model SiOCH: methylated a-SiO2, 2.8 Si-CH3 nm⁻², 1.4 OH nm⁻², reaction BuCHCH2 → C6H12(CH3)* (in which the surface's Si-C bond parts, with what it took from the surface in brackets; BuCHCH2 = 1-hexene), lateral cell area 1.45 nm², under 10 Pa of gas by transition-state theory on r2SCAN+rVV10 (remark: this method missed its lab check on sticking probabilities; one patch of a glass that a learned potential made; the slab may have a lower form; with estimated vibrations) => log10 of the net turnover frequency in s⁻¹ at 150 °C, neglecting competing reactions -36.6, log10 of the net turnover frequency in s⁻¹ at 250 °C, neglecting competing reactions -29.9, log10 of the net turnover frequency in s⁻¹ at 350 °C, neglecting competing reactions -25.3, log10 of the net turnover frequency in s⁻¹ at 450 °C, neglecting competing reactions -21.9
amorphous TiO2 surface bearing 4.1 OH groups per nm², reaction O-H* + Ru(EtCp)2 → O-Ru(EtCp)* + EtCpH (Ru(EtCp)2 = bis(ethylcyclopentadienyl)ruthenium) at a full inhibitor layer of acetylacetone (enol) (bound by Hacac + OH* → C5H7O2* + H2O; 2.0 per nm²), lateral cell area 1.46 nm², under 10 Pa of gas by transition-state theory on rev-vdW-DF2//r2SCAN+rVV10 (remark: not checked against measurements; from a constrained structure, not a true saddle; one patch of a glass that a learned potential made; with estimated vibrations) => log10 of the net turnover frequency in s⁻¹ at 150 °C, neglecting competing reactions -25.8, log10 of the net turnover frequency in s⁻¹ at 250 °C, neglecting competing reactions -21.2, log10 of the net turnover frequency in s⁻¹ at 350 °C, neglecting competing reactions -18.0
amorphous Al2O3 surface bearing 7.2 OH groups per nm², reaction O-[C2H5]* + MoO2Cl2 → O-MoOCl2(O[C2H5])* at a full inhibitor layer of iodoethane (bound by EtI + H* → C2H5* + HI; 4.5 per nm²), less one molecule per cell,, lateral cell area 1.11 nm², under 10 Pa of gas by transition-state theory on r2SCAN+rVV10 (remark: not checked against measurements; one patch of a glass that a learned potential made; the slab has a lower form; with estimated vibrations) => log10 of the net turnover frequency in s⁻¹ at 250 °C, neglecting competing reactions -15.3, log10 of the net turnover frequency in s⁻¹ at 400 °C, neglecting competing reactions -12.0, log10 of the net turnover frequency in s⁻¹ at 550 °C, neglecting competing reactions -10.0
clean TiN(100) surface, reaction [C6H6N]* + Ru(PhEt)(Et-chd) → [C6H6N]Ru(PhEt)* + Et-chd (Ru(PhEt)(Et-chd) = (1-ethyl-1,4-cyclohexadiene)(ethylbenzene)ruthenium) at a full inhibitor layer of aniline (bound by aniline → C6H6N* + ½ H2; 4.5 per nm²), lateral cell area 1.78 nm², under 10 Pa of gas by transition-state theory on optB88-vdW//r2SCAN+rVV10 (remark: not checked against measurements; from a constrained structure, not a true saddle; its electronic state is in doubt; the final products' energy is unknown; with estimated vibrations) => log10 of the net turnover frequency in s⁻¹ at 150 °C, neglecting competing reactions -68.2, log10 of the net turnover frequency in s⁻¹ at 250 °C, neglecting competing reactions -55.4, log10 of the net turnover frequency in s⁻¹ at 350 °C, neglecting competing reactions -46.7
clean (0001) surface of ruthenium, reaction [C4H7O]* + Hf(MeCp)2Me(OMe) → Me* + [C4H7O]Hf(MeCp)2(OMe)* (Hf(MeCp)2Me(OMe) = methoxo(methyl)bis(methylcyclopentadienyl)hafnium) at a full inhibitor layer of butanal (bound by butanal → C4H7O* + ½ H2; 3.8 per nm²), lateral cell area 1.57 nm², under 10 Pa of gas by transition-state theory on r2SCAN+rVV10 (remark: not checked against measurements; a product has no bond to the surface, and might desorb; an unconfirmed saddle; the product can fall back, so it assumes a further step that takes 1 s; with estimated vibrations) => log10 of the net turnover frequency in s⁻¹ at 150 °C, neglecting competing reactions -11.6, log10 of the net turnover frequency in s⁻¹ at 250 °C, neglecting competing reactions -10.2, log10 of the net turnover frequency in s⁻¹ at 350 °C, neglecting competing reactions -10.1
clean (111) surface of copper, reaction [C2H3O2]* + MoCl5 → Cl* + [C2H3O2]MoCl4* at a full inhibitor layer of acetic acid (bound by AcOH → C2H3O2* + ½ H2; 6.7 per nm²), lateral cell area 1.48 nm², under 10 Pa of gas by transition-state theory on r2SCAN+rVV10 (remark: not checked against measurements; a higher saddle may lie on the way; an unconfirmed saddle; the adsorbed precursor is ionized, so this holds only at about one per cell; the product can fall back, so it assumes a further step that takes 1 s; with estimated vibrations) => log10 of the net turnover frequency in s⁻¹ at 250 °C, neglecting competing reactions -2.6, log10 of the net turnover frequency in s⁻¹ at 400 °C, neglecting competing reactions -5.0, log10 of the net turnover frequency in s⁻¹ at 550 °C, neglecting competing reactions -6.5
clean (111) surface of iridium, reaction MoCl5 → MoCl4* + Cl*, lateral cell area 1.02 nm², under 10 Pa of gas by transition-state theory on optB88-vdW//r2SCAN+rVV10 (remark: r2SCAN+rVV10 missed its lab check on sticking probabilities; the product can fall back, so it assumes a further step that takes 1 s) => log10 of the net turnover frequency in s⁻¹ at 150 °C, neglecting competing reactions 2.0, log10 of the net turnover frequency in s⁻¹ at 250 °C, neglecting competing reactions 1.7, log10 of the net turnover frequency in s⁻¹ at 350 °C, neglecting competing reactions 1.5, log10 of the net turnover frequency in s⁻¹ at 450 °C, neglecting competing reactions 1.4
amorphous Si2N2O surface model with NH2, OH and NH groups at respective areal densities of 1.7, 3.4 and 3.4 nm⁻², reaction O-H* + HfCp(NMe2)3 → O-Hf(C5H5)(NMe2)2* + HNMe2 (HfCp(NMe2)3 = (cyclopentadienyl)tris(dimethylamido)hafnium), lateral cell area 1.18 nm², under 10 Pa of gas by transition-state theory on rev-vdW-DF2//r2SCAN+rVV10 (remark: this method missed its lab check on sticking probabilities; its edge-sharing tetrahedra may be unusually reactive; one patch of a glass that a learned potential made; the slab has a lower form) => log10 of the net turnover frequency in s⁻¹ at 150 °C, neglecting competing reactions 4.1, log10 of the net turnover frequency in s⁻¹ at 250 °C, neglecting competing reactions 3.9, log10 of the net turnover frequency in s⁻¹ at 350 °C, neglecting competing reactions 3.1, log10 of the net turnover frequency in s⁻¹ at 450 °C, neglecting competing reactions 2.3